| crystal | symmetry | method | remark | mixing energy relative to Cs2CaH4 and Rb2CaH4 in the I4/mmm structure [meV/atom] |
|---|---|---|---|---|
| CaRbCsH4 | Cmcm | WC | doubtful: it includes the strain energy of another functional's geometry | 2.564 |